Simulation summary

Formula & Case & Method & Remark & Result \\
\hline
amorphous InGaZnO4 & O atom (bonded to 1 In and 2 Ga; 3.96 Å from the defect) at interstitial H (charge -1; as H on metal; nearest metals Zn at 1.6 Å, In at 2.1 Å, Zn at 2.8 Å, In at 3.0 Å and Ga at 3.3 Å) & HSE06 on r2SCAN geometries & such values missed their lab check; a learned potential made the glass; usually not the lowest form at this charge & ¹⁷O QCC (C_Q) -3.87 MHz \\
amorphous Ga-Zn oxide (Ga:Zn = 5:1) & O atom (bonded to 3 Ga; 2.50 Å from the defect) at interstitial H (charge -1; as H on metal; nearest metals Ga at 1.5 Å, Ga at 1.8 Å, Ga at 3.0 Å, Ga at 3.1 Å and Ga at 3.2 Å) & LAK on r2SCAN geometries & such values missed their lab check; a learned potential made the glass; usually not the lowest form at this charge; the sign means little, as η is near 1 & ¹⁷O QCC (C_Q) 3.87 MHz \\
amorphous multicomponent oxide with In, Ga and Zn cations in a mole ratio of 1:4:1 & O atom (bonded to 2 In and 1 Ga; 3.99 Å from the defect) at an O vacancy holding one H (charge -1; as H on metal; the missing O was bonded to 1 In and 2 Ga; nearest metals Ga at 1.4 Å, In at 1.9 Å, Ga at 2.1 Å, In at 3.4 Å and Ga at 3.5 Å) & LAK on r2SCAN geometries & such values missed their lab check; a learned potential made the glass; metals trap two of the electrons, and in HSE06 such forms are almost never as stable as charge +1 & ¹⁷O QCC (C_Q) 4.18 MHz \\
amorphous multicomponent oxide with In, Ga and Zn cations in a mole ratio of 1:1:2 & O atom (of a hydroxyl; neighbours Ga at 1.88 Å (which has 4 O), In at 2.15 Å (4 O); H at 0.966 Å; 0.97 Å from the defect) at interstitial H (charge -1; as a hydroxyl; nearest metals Ga at 2.4 Å, In at 2.6 Å, Zn at 2.9 Å, Ga at 3.1 Å and Ga at 3.3 Å) & HSE06 on r2SCAN geometries & such values missed their lab check; a learned potential made the glass; metals trap two of the electrons, and in HSE06 such forms are almost never as stable as charge +1; includes a lasting rearrangement of the glass & ¹⁷O QCC (C_Q) -6.98 MHz; asymmetry η_Q of the quadrupole coupling tensor 0.79 \\
amorphous multicomponent oxide with In, Ga and Zn cations in a mole ratio of 2:2:1 & O atom (bonded to 1 In, 1 Ga and 3 Zn; to 1 Ga and 2 Zn without the defect; 2.56 Å from the defect) at interstitial H (charge -1; as H on metal; nearest metals Zn at 1.7 Å, Ga at 1.7 Å, Ga at 3.1 Å, Ga at 3.4 Å and Zn at 3.5 Å) & DFT-r2SCAN & such values missed their lab check; a learned potential made the glass; usually not the lowest form at this charge & ¹⁷O QCC (C_Q) 1.88 MHz; asymmetry η_Q of the quadrupole coupling tensor 0.46 \\
a-InZnO (In:Zn = 1:3) & O atom (bonded to 4 Zn; 2.64 Å from the defect) at interstitial H (charge -1; as H on metal; nearest metals Zn at 1.6 Å, Zn at 1.8 Å, Zn at 1.8 Å, Zn at 2.5 Å and Zn at 3.3 Å) & DFT-r2SCAN & such values missed their lab check; a learned potential made the glass; usually not the lowest form at this charge & ¹⁷O QCC (C_Q) 0.74 MHz; asymmetry η_Q of the quadrupole coupling tensor 0.64 \\
amorphous multicomponent oxide with In, Ga and Zn cations in a mole ratio of 1:1:4 & O atom (bonded to 4 Zn; 3.18 Å from the defect) at an O vacancy holding one H (charge +1; as H on metal; the missing O was bonded to 4 Zn; nearest metals Zn at 2.0 Å, Zn at 2.0 Å, Zn at 2.0 Å, Zn at 3.0 Å and Zn at 3.4 Å) & HSE06 on r2SCAN geometries & such values missed their lab check; a learned potential made the glass & ¹⁷O QCC (C_Q) -1.87 MHz \\
amorphous multicomponent oxide with In, Ga and Zn cations in a mole ratio of 2:3:1 & O atom (bonded to 1 In and 2 Ga; 3.12 Å from the defect) at an O vacancy holding one H (charge +1; as H on metal; the missing O was bonded to 1 In and 2 Ga; nearest metals Ga at 1.8 Å, In at 2.2 Å, Ga at 2.9 Å, Ga at 3.4 Å and Ga at 3.6 Å) & LAK on r2SCAN geometries & such values missed their lab check; a learned potential made the glass; includes a lasting rearrangement of the glass & ¹⁷O QCC (C_Q) 6.10 MHz \\
amorphous multicomponent oxide with In, Ga and Zn cations in a mole ratio of 4:1:1 & O atom (bonded to 3 In and 1 Ga at 2.09 to 2.30 Å), pristine structure from quench run 1 & r2SCAN with semicore states & such values missed their lab check; a learned potential made the glass; the sign means little, as η is near 1 & ¹⁷O QCC (C_Q) 3.48 MHz \\
amorphous multicomponent oxide with In, Ga and Zn cations in a mole ratio of 5:1:6 & O atom (bonded to 2 In and 2 Zn; 3.12 Å from the defect) at an O vacancy (charge +2; the missing O was bonded to 1 In and 3 Zn; nearest metals Zn at 1.8 Å, Zn at 2.4 Å, Zn at 2.5 Å, Zn at 2.9 Å and In at 3.2 Å) & LAK on r2SCAN geometries & such values missed their lab check; a learned potential made the glass & ¹⁷O QCC (C_Q) -1.99 MHz \\
amorphous multicomponent oxide with In, Ga and Zn cations in a mole ratio of 1:3:2 & O atom (bonded to 3 In and 1 Zn at 1.94 to 2.25 Å), pristine structure from quench run 3 & HSE06 on r2SCAN geometries & such values missed their lab check; a learned potential made the glass & ¹⁷O QCC (C_Q) 1.84 MHz \\
amorphous-phase In2O3 & O atom (bonded to 4 In at 2.10 to 2.38 Å), pristine structure from quench run 2 & HSE06 on r2SCAN geometries & such values missed their lab check; a learned potential made the glass; the sign means little, as η is near 1 & ¹⁷O QCC (C_Q) -2.35 MHz \\
amorphous-phase Ga2O3 & O atom (bonded to 3 Ga; 3.33 Å from the defect) at an O vacancy holding one H (charge -1; as H on metal; the missing O was bonded to 3 Ga; nearest metals Ga at 1.8 Å, Ga at 1.9 Å, Ga at 2.4 Å, Ga at 3.3 Å and Ga at 3.6 Å) & LAK on r2SCAN geometries & such values missed their lab check; a learned potential made the glass; metals trap two of the electrons, and in HSE06 such forms are almost never as stable as charge +1 & ¹⁷O QCC (C_Q) 5.75 MHz \\
amorphous multicomponent oxide with In, Ga and Zn cations in a mole ratio of 10:1:1 & O atom (bonded to 3 In at 2.04 to 2.09 Å), pristine structure from quench run 4 & LAK on r2SCAN geometries & such values missed their lab check; a learned potential made the glass; the sign means little, as η is near 1 & ¹⁷O QCC (C_Q) -1.90 MHz \\
a-InGaO (In:Ga = 2:1) & O atom (bonded to 4 In at 2.10 to 2.43 Å), pristine structure from quench run 1 & DFT-r2SCAN & such values missed their lab check; a learned potential made the glass & ¹⁷O QCC (C_Q) 2.55 MHz; asymmetry η_Q of the quadrupole coupling tensor 0.51 \\
amorphous In-Ga-Zn oxide (In:Ga:Zn = 3:1:2) & O atom (bonded to 2 In and 1 Ga at 1.84 to 2.21 Å), defect-free, quenched sample 2 & LAK on r2SCAN geometries & such values missed their lab check; a learned potential made the glass; the sign means little, as η is near 1 & ¹⁷O QCC (C_Q) -3.45 MHz \\
a-InZnO (In:Zn = 5:1) & O atom (bonded to 4 In; 3.53 Å from the defect) at an O vacancy holding one H (charge +1; as H on metal; the missing O was bonded to 3 In; nearest metals In at 2.1 Å, In at 2.3 Å, In at 2.5 Å, In at 3.1 Å and In at 3.2 Å) & HSE06 on r2SCAN geometries & such values missed their lab check; a learned potential made the glass & ¹⁷O QCC (C_Q) 3.18 MHz \\
amorphous multicomponent oxide with In, Ga and Zn cations in a mole ratio of 3:1:1 & O atom (bonded to 1 In, 1 Ga and 1 Zn; to 2 In, 1 Ga and 1 Zn without the defect; 2.56 Å from the defect) at an O vacancy (charge +2; the missing O was bonded to 2 In and 2 Zn; nearest metals Zn at 2.2 Å, Zn at 2.7 Å, In at 2.9 Å, Ga at 3.1 Å and Ga at 3.1 Å) & HSE06 on r2SCAN geometries & such values missed their lab check; a learned potential made the glass & ¹⁷O QCC (C_Q) 5.42 MHz \\
a-InZnO (In:Zn = 1:2) & O atom (bonded to 2 In and 2 Zn; 3.81 Å from the defect) at an O vacancy (charge 0; the missing O was bonded to 2 In and 2 Zn; nearest metals In at 1.5 Å, Zn at 1.9 Å, In at 2.6 Å, Zn at 3.0 Å and Zn at 3.0 Å) & LAK on r2SCAN geometries & such values missed their lab check; a learned potential made the glass; the sign means little, as η is near 1 & ¹⁷O QCC (C_Q) -0.93 MHz \\
amorphous multicomponent oxide with In, Ga and Zn cations in a mole ratio of 1:3:6 & O atom (bonded to 1 In, 1 Ga and 1 Zn; 3.62 Å from the defect) at an O vacancy holding one H (charge +1; as H on metal; the missing O was bonded to 1 Ga and 2 Zn; nearest metals Ga at 1.8 Å, Zn at 1.9 Å, Zn at 2.3 Å, Zn at 2.6 Å and Ga at 3.3 Å) & DFT-r2SCAN & such values missed their lab check; a learned potential made the glass & ¹⁷O QCC (C_Q) 5.10 MHz; asymmetry η_Q of the quadrupole coupling tensor 0.31 \\
amorphous multicomponent oxide with In, Ga and Zn cations in a mole ratio of 2:1:2 & O atom (neighbours Zn at 1.90 Å (which has 4 O), Zn at 2.05 Å (4 O), In at 2.14 Å (6 O); 2.98 Å from the defect) at an O vacancy (charge +2; the missing O was bonded to 1 In, 1 Ga and 1 Zn; nearest metals Zn at 2.3 Å, Ga at 2.7 Å, In at 3.0 Å, In at 3.1 Å and Ga at 3.4 Å) & LAK on r2SCAN geometries & such values missed their lab check; a learned potential made the glass & ¹⁷O QCC (C_Q) -2.79 MHz; asymmetry η_Q of the quadrupole coupling tensor 0.76 \\
amorphous multicomponent oxide with In, Ga and Zn cations in a mole ratio of 2:1:1 & O atom (bonded to 1 In and 3 Zn; 3.60 Å from the defect) at an O vacancy holding one H (charge +1; as H on metal; the missing O was bonded to 2 In and 1 Ga; nearest metals In at 2.1 Å, In at 2.1 Å, Ga at 2.8 Å, Zn at 3.7 Å and Ga at 3.9 Å) & DFT-r2SCAN & such values missed their lab check; a learned potential made the glass; includes a lasting rearrangement of the glass & ¹⁷O QCC (C_Q) 4.69 MHz; asymmetry η_Q of the quadrupole coupling tensor 0.69 \\
amorphous In-Ga-Zn oxide (In:Ga:Zn = 3:2:1) & O atom (bonded to 1 In and 2 Ga; 2.53 Å from the defect) at an O vacancy holding one H (charge -1; as H on metal; the missing O was bonded to 2 In and 2 Ga; nearest metals In at 2.0 Å, In at 2.3 Å, Ga at 2.3 Å, Ga at 2.3 Å and In at 2.9 Å) & LAK on r2SCAN geometries & such values missed their lab check; a learned potential made the glass; it may ionize in a larger cell; metals trap two of the electrons, and in HSE06 such forms are almost never as stable as charge +1 & ¹⁷O QCC (C_Q) 3.47 MHz \\
a-InGaO (In:Ga = 1:1) & O atom (neighbours Ga at 1.89 Å (which has 4 O), In at 2.14 Å (6 O), Ga at 2.18 Å (5 O), In at 2.37 Å (6 O); 2.63 Å from the defect) at interstitial H (charge -1; as H on metal; nearest metals Ga at 1.8 Å, In at 2.0 Å, In at 2.7 Å, In at 3.1 Å and In at 3.4 Å) & HSE06 on r2SCAN geometries & such values missed their lab check; a learned potential made the glass; usually not the lowest form at this charge; includes a lasting rearrangement of the glass & ¹⁷O QCC (C_Q) 1.82 MHz; asymmetry η_Q of the quadrupole coupling tensor 0.73 \\
a-InZnO (In:Zn = 2:1) & O atom (bonded to 3 In and 1 Zn; 2.50 Å from the defect) at interstitial H (charge -1; as H on metal; nearest metals In at 1.8 Å, In at 1.9 Å, Zn at 2.9 Å, In at 3.0 Å and Zn at 3.4 Å) & LAK on r2SCAN geometries & such values missed their lab check; a learned potential made the glass; usually not the lowest form at this charge; the sign means little, as η is near 1 & ¹⁷O QCC (C_Q) -2.81 MHz \\
a-InGaO (In:Ga = 1:5) & O atom (bonded to 1 In and 2 Ga at 1.81 to 2.20 Å), pristine structure from quench run 1 & r2SCAN with semicore states & such values missed their lab check; a learned potential made the glass & ¹⁷O QCC (C_Q) -4.48 MHz \\
amorphous multicomponent oxide with In, Ga and Zn cations in a mole ratio of 1:2:1 & O atom (bonded to 2 In and 1 Ga; 3.80 Å from the defect) at an O vacancy holding one H (charge -1; as H on metal; the missing O was bonded to 1 In, 2 Ga and 1 Zn; nearest metals Ga at 1.8 Å, In at 2.0 Å, In at 2.2 Å, Zn at 2.5 Å and In at 3.2 Å) & HSE06 on r2SCAN geometries & such values missed their lab check; a learned potential made the glass; the structure isn't a minimum in HSE06; metals trap two of the electrons, and in HSE06 such forms are almost never as stable as charge +1 & ¹⁷O QCC (C_Q) 4.41 MHz \\
amorphous multicomponent oxide with In, Ga and Zn cations in a mole ratio of 4:2:3 & O atom (bonded to 3 In and 1 Zn at 2.05 to 2.21 Å), pristine structure from quench run 1 & DFT-r2SCAN & such values missed their lab check; a learned potential made the glass & ¹⁷O QCC (C_Q) 2.02 MHz; asymmetry η_Q of the quadrupole coupling tensor 0.15 \\
a-InGaO (In:Ga = 1:2) & O atom (bonded to 1 In and 2 Ga; 2.54 Å from the defect) at an O vacancy holding two H (charge +2; as one H on metal and a hydroxyl; the missing O was bonded to 1 In and 2 Ga; nearest metals Ga at 1.8 Å, In at 2.1 Å, Ga at 2.2 Å, In at 3.3 Å and Ga at 3.6 Å) & HSE06 on r2SCAN geometries & such values missed their lab check; a learned potential made the glass; the structure isn't a minimum in HSE06 & ¹⁷O QCC (C_Q) 6.09 MHz \\